Simulation summary

Within DFT-HSE06, Be on the In site in cubic indium oxide (In site, CN = 6 (O), d_avg = 2.19 Å, M = 2 μB (q = +1), 1 μB (q = 0)) (remark: the same atoms are lower as another defect) is found to have an ε(+1/0) − Ev of 0.87 eV and an Ec − ε(+1/0) of 1.74 eV.